Computed values

Task: estimate the r²SCAN result for silicon replacing yttrium complexed with aluminum replacing yttrium in C-type Y2O3 (charge state -1, on the Y site with 6 O neighbors at 2.28 Å and the Y site with 6 O neighbors at 2.25–2.33 Å) (remark: such values missed their lab check, which had only other elements).
Answer: initial-state Y 3d core-level binding energy shift relative to the pristine crystal for an atom 2.7 Å from the defect center -0.01 eV, initial-state Y 3d core-level binding energy shift relative to the pristine crystal for an atom 3.2 Å from the defect center -0.49 eV, initial-state Y 3d core-level binding energy shift relative to the pristine crystal for an atom 4.6 Å from the defect center -0.14 eV, initial-state Y 3d core-level binding energy shift relative to the pristine crystal for an atom 4.7 Å from the defect center -0.47 eV, initial-state Y 3d BE shift vs. pristine bulk (one atom at 4.9 Å from the defect center, lower-valued of 2 distinct environments there) -0.66 eV and initial-state Y 3d core-level binding energy shift relative to the pristine crystal for an atom 4.9 Å from the defect center (higher value of 2 inequivalent site types at that distance) -0.35 eV